* rhombohedral IrF₃(101̄4) deposited on rhombohedral BaGeF₆(011̄2): r2SCAN+rVV10 with HSE06 band edges VBO (IrF₃ − BaGeF₆) 4.43 eV, CBO (IrF₃ − BaGeF₆) -0.90 eV
* cubic AlSb(110) deposited on tetragonal CdSnAs₂(110): r2SCAN+rVV10 with dielectric-dependent hybrid r2SCAN band edges (remark: not checked against measurements) VBO (AlSb − CdSnAs₂) 0.10 eV, CBO (AlSb − CdSnAs₂) 1.59 eV
* cubic CdSe(110) deposited on cubic InAs(110): r2SCAN+rVV10 with dielectric-dependent hybrid r2SCAN band edges VBO (CdSe − InAs) -1.01 eV
* orthorhombic YCuS₂(100) deposited on tetragonal AgAlTe₂(103): r2SCAN+rVV10 with HSE06 band edges VBO (YCuS₂ − AgAlTe₂) -0.90 eV, CBO (YCuS₂ − AgAlTe₂) -0.22 eV